Calculations on Mg3RuPd2InGa2 (space group Amm2) with AM05 (remark: doubtful: it includes the strain energy of another functional's geometry) yield an enthalpy of formation of -0.42 eV atom⁻¹.

With rSCAN, we obtain for ordered TiSe1.5Te0.5 (space group P-6m2) (-1.2% uniaxial strain along [0001]) a DOS within ~0.4 eV of E_F of 0.557 states/eV per atom.

With GLLB-SC, we obtain for β-CuCNS (space group R3m) (+1.6% uniaxial strain along [11-20], other dimensions held) a conduction-band effective mass of 0.54 mₑ.

With GGA-PBEsol, we obtain for PbCoS2 (space group P4/nmm) (spins alternating (100) planes) (remark: doubtful) a largest single-site spin moment (m_max) of 0.000 μB.

With r2SCAN+rVV10, we obtain for TiSn3S7Te (space group P3m1) a mean atomic volume of 23.3 A^3/atom.

Calculations on TaNbCo3Al3 (space group P4mm) with HSE yield a computed electronic band gap of 0.00 eV.

Calculations on Sc3Co2Ag3 (space group P-62m) with LDA yield a mean atomic volume of 15.9 A^3/atom.

With r²SCAN, we obtain for Ta4CrW3N4 (space group I4mm) (-1.5% biaxial strain in the (001) plane) a DOS within ~0.4 eV of E_F of 0.271 states/eV per atom and an average in-plane stress (tensile positive) of -10.38 GPa.